DFT results

- Ag<sub>2</sub>MgSe<sub>4</sub>Sn (space group I-42m, No. 121): DFT-HSE06 density 5.078 g/cm³, mean distance to the nearest neighbour 2.584 Å, lattice constant a 5.943 Å, lattice constant c 12.49 Å, mean distance from Se to its 4 nearest neighbours 2.619 Å
- Al<sub>8</sub>As<sub>2</sub>BiP<sub>5</sub> (space group Pm, No. 6): DFT-HSE06 density 3.401 g/cm³, mean distance to the nearest neighbour 2.405 Å, lattice constant a 7.973 Å, lattice constant b 3.980 Å, lattice constant c 11.91 Å, β of the conventional cell 109.5 °
- Al<sub>3</sub>IrTa<sub>2</sub> (space group P6<sub>3</sub>/mmc, No. 194): DFT-r2SCAN density 11.52 g/cm³, mean distance to the nearest neighbour 2.629 Å, lattice constant a 5.132 Å, lattice constant c 8.029 Å, mean distance from Ir to its 6 nearest neighbours 2.511 Å
- Cu<sub>8</sub>V (space group I4/mmm, No. 139): DFT-r2SCAN (remark: not the ground state) density 8.659 g/cm³, mean distance to the nearest neighbour 2.512 Å, lattice constant a 7.615 Å, lattice constant c 3.699 Å, mean distance from Cu to its 12 nearest neighbours 2.562 Å
- Mo<sub>4</sub>Nb<sub>3</sub>Ta<sub>4</sub>VW<sub>4</sub> (space group Amm2, No. 38): DFT-r2SCAN density 13.67 g/cm³, mean distance to the nearest neighbour 2.760 Å, lattice constant a 6.415 Å, lattice constant b 6.414 Å, lattice constant c 12.83 Å, mean distance from Nb to its 8 nearest neighbours 2.778 Å
- Ir<sub>4</sub>ScTi<sub>2</sub>V<sub>2</sub>Y (space group C222, No. 21): DFT-r2SCAN density 10.07 g/cm³, mean distance to the nearest neighbour 2.621 Å, lattice constant a 5.920 Å, lattice constant b 10.34 Å, lattice constant c 5.931 Å, mean distance from Y to its 16 nearest neighbours 3.278 Å
- AgAl<sub>2</sub>Cu<sub>2</sub> (space group P4/m, No. 83): DFT-PBEsol density 7.023 g/cm³, mean distance to the nearest neighbour 2.559 Å, lattice constant a 6.801 Å, lattice constant c 2.954 Å, mean distance from Ag to its 12 nearest neighbours 2.794 Å
- AuCuNi<sub>8</sub> (space group C2/m, No. 12): DFT-r2SCAN density 10.67 g/cm³, mean distance to the nearest neighbour 2.432 Å, lattice constant a 4.328 Å, lattice constant b 12.82 Å, lattice constant c 4.325 Å, β of the conventional cell 108.7 °
- S<sub>4</sub>SeSn<sub>4</sub>Te<sub>3</sub> (space group Pm, No. 6): r2SCAN+D3(BJ) density 5.418 g/cm³, mean distance to the nearest neighbour 2.683 Å, lattice constant a 6.624 Å, lattice constant b 3.853 Å, lattice constant c 12.79 Å, β of the conventional cell 91.45 °
- Ca<sub>4</sub>MgZn<sub>3</sub> (space group I4/mmm, No. 139): DFT-r2SCAN density 3.053 g/cm³, mean distance to the nearest neighbour 3.192 Å, lattice constant a 7.444 Å, lattice constant c 14.95 Å, mean distance from Ca to its 14 nearest neighbours 3.444 Å
- GeSn<sub>2</sub>Zr<sub>6</sub> (space group P-62m, No. 189): DFT-r2SCAN density 7.159 g/cm³, mean distance to the nearest neighbour 2.880 Å, lattice constant a 7.710 Å, lattice constant c 3.863 Å, mean distance from Zr to its 11 nearest neighbours 3.167 Å
- HgMg<sub>3</sub>Se<sub>4</sub> (space group P-43m, No. 215): DFT-HSE06 density 4.530 g/cm³, mean distance to the nearest neighbour 2.586 Å, lattice constant a 6.001 Å, mean distance from Se to its 4 nearest neighbours 2.599 Å
- Nb<sub>4</sub>S<sub>16</sub>TaW<sub>2</sub>Zr (space group Amm2, No. 38): r2SCAN+D3(BJ) density 5.418 g/cm³, mean distance to the nearest neighbour 2.444 Å, lattice constant a 12.23 Å, lattice constant b 6.641 Å, lattice constant c 11.51 Å, mean distance from Ta to its 6 nearest neighbours 2.462 Å
- As<sub>2</sub>CoP<sub>2</sub>Rh (space group Pc, No. 7): DFT-HSE06 density 6.950 g/cm³, mean distance to the nearest neighbour 2.268 Å, lattice constant a 5.805 Å, lattice constant b 5.801 Å, lattice constant c 5.840 Å, β of the conventional cell 114.8 °
- LiHSe (lithium hydroselenide) (space group Ama2, No. 40): DFT-PBEsol density 2.726 g/cm³, mean distance to the nearest neighbour 1.853 Å, mean distance from Li to its 4 nearest neighbours 2.590 Å
- SrSiO3 (space group R-3m): DFT-HSE06 density 5.090 g/cm³, mean distance to the nearest neighbour 1.957 Å, lattice constant a 5.317 Å, lattice constant c 19.63 Å, mean distance from Sr to its 12 nearest neighbours 2.704 Å; vs experimental value: SrSiO3 (monoclinic, C2/c): density 3.65 g/cm³
- S<sub>3</sub>Sb<sub>2</sub>Sc<sub>2</sub>Te<sub>3</sub> (space group Pm, No. 6): HSE06+D3 density 4.912 g/cm³, mean distance to the nearest neighbour 2.674 Å, lattice constant a 6.910 Å, lattice constant b 3.938 Å, lattice constant c 10.42 Å, β of the conventional cell 104.4 °
- Fe<sub>5</sub>GeSi<sub>2</sub> (space group I4/mmm, No. 139): DFT-PBEsol density 7.964 g/cm³, mean distance to the nearest neighbour 2.399 Å, lattice constant a 5.549 Å, lattice constant c 5.526 Å, mean distance from Si to its 8 nearest neighbours 2.399 Å, mean distance from Ge to its 8 nearest neighbours 2.399 Å
- Al<sub>2</sub>As<sub>3</sub>BIn<sub>2</sub>N<sub>2</sub> (space group Pm, No. 6): DFT-PBEsol density 5.194 g/cm³, mean distance to the nearest neighbour 2.065 Å, lattice constant a 6.283 Å, lattice constant b 3.574 Å, lattice constant c 15.69 Å, β of the conventional cell 96.89 °
- Cl<sub>4</sub>HfI<sub>2</sub>Tl<sub>2</sub> (space group C2/m, No. 12): DFT-PBEsol density 5.819 g/cm³, mean distance to the nearest neighbour 2.711 Å, lattice constant a 13.24 Å, lattice constant b 7.016 Å, lattice constant c 7.176 Å, β of the conventional cell 122.7 °
- AlGa<sub>2</sub>In<sub>5</sub>Se<sub>4</sub>Te<sub>4</sub> (space group Pm, No. 6): HSE06+D3 density 5.214 g/cm³, mean distance to the nearest neighbour 2.648 Å, lattice constant a 7.057 Å, lattice constant b 4.068 Å, lattice constant c 17.54 Å, β of the conventional cell 97.62 °
- Sr2LaFeO6 (space group Fm-3m): DFT-HSE06 (remark: not the ground state) density 5.497 g/cm³, mean distance to the nearest neighbour 2.106 Å, lattice constant a 8.258 Å, mean distance from Sr to its 12 nearest neighbours 2.928 Å
- Pb<sub>2</sub>Se<sub>3</sub>Sr (space group Immm, No. 71): DFT-PBEsol density 7.050 g/cm³, mean distance to the nearest neighbour 3.067 Å, lattice constant a 4.345 Å, lattice constant b 6.135 Å, lattice constant c 13.06 Å, mean distance from Se to its 6 nearest neighbours 3.073 Å
- Ac<sub>4</sub>Ag<sub>4</sub>O<sub>4</sub>S<sub>3</sub>Se (space group I4mm, No. 107): DFT-HSE06 density 8.049 g/cm³, mean distance to the nearest neighbour 2.573 Å, lattice constant a 5.929 Å, lattice constant c 18.53 Å, mean distance from Ag to its 6 nearest neighbours 2.776 Å
- NbP<sub>2</sub>TaTi<sub>4</sub> (space group Amm2, No. 38): DFT-r2SCAN density 7.063 g/cm³, mean distance to the nearest neighbour 2.522 Å, lattice constant a 7.684 Å, lattice constant b 3.420 Å, lattice constant c 9.433 Å, mean distance from Ta to its 15 nearest neighbours 3.002 Å
- GeO<sub>14</sub>Sc<sub>4</sub>Si<sub>3</sub> (space group R-3m, No. 166): DFT-r2SCAN density 4.508 g/cm³, mean distance to the nearest neighbour 1.854 Å, lattice constant a 6.621 Å, lattice constant c 16.32 Å, mean distance from Si to its 6 nearest neighbours 1.782 Å, mean distance from Ge to its 6 nearest neighbours 1.873 Å
- BaLaGe2 (space group Cmcm): DFT-r2SCAN density 5.784 g/cm³, mean distance to the nearest neighbour 2.963 Å, lattice constant a 4.706 Å, lattice constant b 15.00 Å, lattice constant c 6.857 Å, mean distance from Ge to its 2 nearest neighbours 2.621 Å
- InLu<sub>3</sub>S<sub>6</sub> (space group R-3, No. 148): DFT-r2SCAN density 5.777 g/cm³, mean distance to the nearest neighbour 2.619 Å, lattice constant a 11.14 Å, lattice constant c 13.35 Å, mean distance from S to its 4 nearest neighbours 2.678 Å
- SnSi3O8 (space group P3m1): DFT-HSE06 density 2.377 g/cm³, mean distance to the nearest neighbour 1.625 Å, lattice constant a 5.417 Å, lattice constant c 9.096 Å, mean distance from Si to its 4 nearest neighbours 1.614 Å, mean distance from Sn to its 4 nearest neighbours 1.872 Å
- Ta3NbN4O4 (space group C2): DFT-r2SCAN density 7.952 g/cm³, mean distance to the nearest neighbour 1.949 Å, lattice constant a 5.537 Å, lattice constant b 10.30 Å, lattice constant c 5.537 Å, β of the conventional cell 90.19 °
- Cd<sub>2</sub>Hg<sub>2</sub>S<sub>2</sub>Se<sub>3</sub>Zn (space group Cm, No. 8): DFT-HSE06 density 6.221 g/cm³, mean distance to the nearest neighbour 2.524 Å, lattice constant a 14.02 Å, lattice constant b 4.196 Å, lattice constant c 10.36 Å, β of the conventional cell 119.5 °
- BaO<sub>4</sub>Sr (space group Cmmm, No. 65): DFT-HSE06 density 5.205 g/cm³, mean distance to the nearest neighbour 1.861 Å, mean distance from Ba to its 10 nearest neighbours 2.699 Å, mean distance from Sr to its 10 nearest neighbours 2.698 Å